Simulation summary

SOGGA predicts that Mn substituting for Cu in CsCu4S3 (space group P4/mmm) (1 in 16) (remark: doubtful: it includes the strain energy of another functional's geometry) has a substitution energy of -0.52 eV. r²SCAN predicts that MgGa2Se3Te (space group C2) has an average volume per atom of 27.3 Å³/atom. GGA-PBEsol predicts that RhAl3S6 (space group R-3) has a conduction-band effective mass of 0.64 m0. HISS gives the (101) surface of Ca2LaAu2 (space group P4/mbm) (7.6 Å film) (remark: doubtful: it includes the strain energy of another functional's geometry) a surface energy σ of 0.83 J m⁻². EV93 predicts that the (100) surface of FeCu8 (space group I4/mmm) (7.6 Å film) (remark: not the ground state) has a density of states N(E) averaged over approximately EF ± 0.2 eV of 0.701 states/eV per atom and a maximum atom-resolved spin moment of 2.876 Bohr magnetons. GGA-PBEsol predicts that ordered Ba0.5Sr0.5In2O4 (space group Pm) has a ΔEf of -2.02 eV/atom. HSE06 gives Ge_P (site 2 of 3) in Ga4BP5 (space group I-4m2) (1 in 25) (remark: doubtful: it includes the strain energy of another functional's geometry) a substitution energy of 1.69 eV. PET-OMat-S (machine-learned potential) gives the (100) surface of Ca3Mg2Ga (space group Cmmm) (8.0 Å film) a surface energy σ of 0.54 J m⁻². optPBE-vdW gives the (100) surface of Ni6GeTe2 (space group I4mm) (5.5 Å film) (remark: doubtful: it includes the strain energy of another functional's geometry) a surface energy σ of 1.14 J m⁻². AM05 gives a (10-10) surface slab of Sc2FeCo3 (about 8 Å thick (on the ordered crystal's own axes), with Zr for the outermost Sc) a density of states N(E) averaged over approximately EF ± 0.2 eV of 1.291 states/eV per atom, a spin polarization near EF of -37.96 % and a maximum atom-resolved spin moment of 1.898 Bohr magnetons. HSE06 predicts that the (100) surface of NaMg2AlS4 (space group I-42m) (9.0 Å film) has an ionization energy of 6.63 eV. r²SCAN predicts that Br_O (site 3 of 4) in orthorhombic LaTaO4 (1 in 16) (remark: doubtful: it includes the strain energy of another functional's geometry) has a substitution energy of 5.74 eV. BEEF-vdW gives the (10-10) surface of TaNiGa (space group P-62m) (21.7 Å film) a density of states N(E) averaged over approximately EF ± 0.2 eV of 0.660 states/eV per atom. vdW-DF-cx gives the (11-20) surface of NiCuF6 (space group R-3) (9.7 Å film) (remark: doubtful: it includes the strain energy of another functional's geometry) a surface energy σ of 0.89 J m⁻². HSEsol predicts that Al_Ge (3-fold site) in Ge2SbSe3 (space group P-1) (1 in 12) has a density of states N(E) averaged over approximately EF ± 0.4 eV of 0.174 states/eV per atom. r²SCAN predicts that Fe_Ta in Ba2LaTaO6 (space group R-3) (1 in 4) has a total magnetic moment per cell of 3 Bohr magnetons and a maximum atom-resolved spin moment of 2.612 Bohr magnetons.